crystal & space group & case & theory & remark & result \\
\hline
CaCuIn4 & P2_1/m & neutral Cu vacancy, 24-atom host supercell & DFT-PBEsol & - & mean outward shift of the defect site's first shell of neighbours -0.097 Å; largest shift of a host atom 0.253 Å \\
BaTiO3 (barium titanate) & C222_1 & Ba-site Bi (site 1 of 2), 1 in every 6 substituted & mBEEF & doubtful: it includes the strain energy of another functional's geometry & substitution energy 6.1 eV \\
CoAu2Zn5(100) & I4/mmm & 7.9 Å thick & r2SCAN+rVV10 & - & work function 4.5 eV \\
YInSnBr6 & P312 & - & DFT-HSE06 & - & calculated band gap 3.4 eV \\
FeCoPtNi(11-20) & R3m & 5.2 Å thick & DFT-PBEsol & - & mean distance to the nearest neighbour 2.377 Å; distance between the film's outermost nuclei 4.071 Å; shortest distance between two atoms 2.278 Å \\
Zn4S3Te & Amm2 & neutral Zn interstitial, 32-atom cell & r2SCAN+D3(BJ)-ATM+SOC & - & calculated widest gap near the Fermi level 0.956 eV; calculated gap between filled and empty levels 0.956 eV \\
W3SeO12 & R-3 & - & DFT-HSE06 & - & calculated band gap 3.2 eV \\
MgZrAl & P-62m & - & DFT-r2SCAN & - & volume 20 Å³/atom \\
InGa6AlN8 & F-43m & neutral N vacancy (next to 3 Ga and 1 In), 32-atom host supercell & MGGAC & - & net spin moment of the cell 0.901 μB; largest spin moment on one atom 0.117 μB \\
LaRhPdSi2 & I-4m2 & (100) surface, 8.3 Å film & DFT-r2SCAN & - & work function 4.0 eV \\
Ba6IrPtAu2 & R3 & - & DFT-r2SCAN & - & density of states within about 0.4 eV of the Fermi level 0.634 states/eV per atom \\
MgPb2SSe2 & Imm2 & - & PET-MAD-S 1.6 (machine-learned potential) & without LO-TO splitting & top optical phonon 217 cm-1 \\
Zr3GeO8 & I-42m & Ge-site Fe, 1 in every 4 substituted & DFT-HSE06 & - & substitution energy 2.5 eV \\
K6Fe2O5 & Cm & O-site Cl (site 2 of 3), 1 in every 10 substituted & DFT-PBEsol & - & net spin moment of the cell 1 μB; largest spin moment on one atom 2.993 μB \\
Np4SO3 & Pm-3m & - & DFT-PBEsol & - & longitudinal speed of sound in a polycrystal 4.504 km/s; transverse speed of sound in a polycrystal 2.551 km/s; elastic Debye temperature 340.5 K \\
NpOSe & P4/nmm & Se-site As, 1 in every 8 substituted & MS-PBEl & - & net spin moment of the cell 23.06 μB; largest spin moment on one atom 3.117 μB \\
NaBaHgBi & F-43m & neutral Na-on-Ba antisite, 32-atom host supercell, chemical potentials taken from the elemental phases & DFT-r2SCAN & - & defect formation energy 1.9 eV \\
InAl2As3 & Cc & In-site Ga, 1 in every 8 substituted & HISS & - & calculated widest gap near the Fermi level 2.426 eV; calculated gap between filled and empty levels 2.426 eV \\
ScCu2Al3 & P6/mmm & - & AM05 & - & density of states within about 0.4 eV of the Fermi level 0.319 states/eV per atom \\
Ba10Bi4O3 & I4/mmm & Pb substituting for Bi (9-fold site), 1 in 8 & DFT-r2SCAN & - & substitution energy 0.6 eV \\
PbSn4Se5 & C2/m & (100) surface, 6.1 Å film & LAK & doubtful: the cells may differ in a second way, such as a distortion that only some of them made, so their differences needn't come from the stated change & electron affinity 3.9 eV \\
HfZrSnN & P-6m2 & neutral Zr-on-Hf antisite, 32-atom host supercell & DFT-r2SCAN & - & mean outward shift of the defect site's first shell of neighbours 0.045 Å; largest shift of a host atom 0.045 Å \\
MoAl5 & P6322 & - & DFT-r2SCAN & - & density of states within about 0.4 eV of the Fermi level 0.187 states/eV per atom \\
CuAuSn(110) & F-43m & 10.7 Å thick & DFT-r2SCAN & - & mean distance to the nearest neighbour 2.621 Å; distance between the film's outermost nuclei 8.783 Å; shortest distance between two atoms 2.583 Å \\
In2CuAu3Sn3(11-20) & P3m1 & 9.2 Å thick & DFT-HSE06 & - & work function 4.3 eV \\
La2FePdO6 & R-3 & Pd-site Ni, 1 in every 4 substituted & HISS & not the ground state & density of states within about 0.4 eV of the Fermi level 0.072 states/eV per atom; spin polarisation near the Fermi level -100 %; net spin moment of the cell 20 μB; largest spin moment on one atom 4.134 μB \\
RhPd3As8(0001) & R-3 & 3.5 Å thick & DFT-r2SCAN & - & work function 4.9 eV \\
Sc5Zn4Al & P4/mmm & - & DFT-r2SCAN & - & volume 19 Å³/atom \\
Cs2TiBr5I & I4mm & neutral Ti vacancy, 36-atom host supercell & GAM & - & calculated widest gap near the Fermi level 0.681 eV; calculated gap between filled and empty levels 0.681 eV \\
Mn2Hg5 & - & (100) film, about 10 Å thick, with Au for the outermost Hg & DFT-PBEsol & - & calculated band gap 0.0 eV \\
Cd10S2Te3Se5 & Pm & - & DFT-PBEsol & doubtful: the gap is so narrow that the bands may be inverted & hole mass (harmonic mean over directions) 0.120 m_e \\
Ti2Pd2GaBi(110) & I-42d & 4.3 Å thick & r2SCAN+D3(BJ) & - & ionization energy 4.2 eV \\